DFT results

compound; symmetry; case; functional; remark; result
Bi6SiTe10; #166; V_Te defect, site 6c at 0 0 0.18; r²SCAN+rVV10 with HSE06 band edges; "further charges may be stable; By its imaginary polar vibration the perfect crystal would distort at 0 K, and these numbers are for the undistorted form"; emission width at 300 K (electron capture at charge +1) 0.27 eV
BaGa2Se4; #66; V_Ba defect; r²SCAN+rVV10 with HSE06 band edges; further charges may be stable; emission width at 300 K (electron capture at charge -1) 0.31 eV
alpha-Si3N4; -; C_N defect, site 2a at 0 0 0.29; HSE06; -; emission width at 300 K (electron capture at charge 0) 0.72 eV
CaMgB14; #74; Al_B defect, site 16j at 0.16 0.06 0.84; r²SCAN with HSE06 band edges; -; emission width at 300 K (electron capture at charge +1) 0.39 eV
Tm6UO12; #148; Mg_Tm defect; r²SCAN with HSE06 band edges; -; emission width at 300 K (electron capture at charge 0) 0.68 eV
CdBeS2; I-42d; Cd vacancy; r²SCAN with HSE06 band edges; further charges may be stable; emission width at 300 K (electron capture at charge -1) 0.42 eV
InNbO4; C2/m; interstitial In; r²SCAN with HSE06 band edges; further charges may be stable; emission width at 300 K (electron capture at charge +2) 0.67 eV
ScInO3; #148; V_Sc defect; r²SCAN with HSE06 band edges; further charges may be stable; emission width at 300 K (electron capture at charge -2) 0.64 eV
Tl3Cu3Ta2S8; #5; V_Ta defect; r²SCAN+rVV10 with HSE06 band edges; further charges may be stable; emission width at 300 K (hole capture at charge -3) 0.30 eV
Sr2SnO4; Cmce; Cr on Sn's site; r²SCAN with HSE06 band edges; -; emission width at 300 K (hole capture at charge -1) 0.62 eV
RuPS; #14; F_S defect; r²SCAN with HSE06 band edges; -; emission width at 300 K (electron capture at charge +1) 0.27 eV
orthorhombic SiP; #36; O_P defect, site 4a at 0 0.11 0.35; r²SCAN+rVV10 with HSE06 band edges; -; emission width at 300 K (electron capture at charge 0) 0.43 eV